Calculated properties

Crystal	Case	Functional	Remark	Result
aminated monoclinic HfO2(001) with 3.8 bridging NH2 and 3.8 bridging OH per nm²	band of the symmetric N-H stretch of weakly hydrogen-bonded NH2 bonded to two Hf (2 modes per cell) at the reacting site after the step N-H* + HfCl4 → N-HfCl3* + HCl, 1.1 nm² cell	r2SCAN+rVV10	such values missed their lab check in r2SCAN+rVV10; the product may have lower forms; rough for a hydrogen-bonded group	anharmonic wavenumber ν̃_anh (Morse approximation) 3287 cm-1
SiO2(101) (α-cristobalite, 4.9 single silanols/nm²)	gain peak (mostly the O-H stretch of OH bonded to Si) in the infrared difference spectrum (after less before, reacting groups only, field normal to the surface, 20 cm-1 line width) of the step O-SiMe3* + Si2Cl6 → O-Si(SiCl3)Cl2* + SiMe3Cl (earlier: SiMe3(NMe2) binds at O-H and loses NMe2 as HNMe2; SiCl3 = trichlorosilyl), 1.6 nm² cell	r2SCAN+rVV10	not checked against measurements; the product may have lower forms	increase in infrared intensity per cell (equivalent single line of the same height) 46 km/mol